Computed values

InGaZnO4 quenched into the amorphous state at 3 K ps⁻¹, Ga atom (with a share of the trapped electrons; neighbours O at 1.88, 1.93 and 1.96 Å; nearest metal Zn at 2.66 Å; 1.68 Å from the defect) at an O vacancy (charge 0; the missing O was bonded to 1 Ga and 2 Zn; nearest metals Zn at 1.5 Å, Ga at 1.7 Å, Zn at 1.9 Å, Zn at 3.2 Å and Zn at 3.5 Å)
functional: LAK ΔSCF on r2SCAN geometries
remark: not checked against measurements; a learned potential made the glass
gallium 2p core-level binding energy minus its mean value in the film without defects: -0.67 eV